DFT results

r2SCAN gives Ti2NiPdSn2 intermetallic (Pm, No. 6) an energy offset between the first and second valence bands of 0.01 eV.
r2SCAN predicts that calcium lanthanum vanadium oxide (CaLa3VO8) (Cmcm, No. 63) has an energy offset between the first and second valence bands of 0.00 eV.